Computed values

W2MoS5Se [Cm, No. 8], 2D sheet, 2 ML; PBE+D3(BJ); cleavage energy 0.57 J/m2
CaV2O6 (calcium metavanadate) [C2/m, No. 12], (110) facet, 6.9 Å thick film; GGA-PBE; surface energy 0.37 J/m2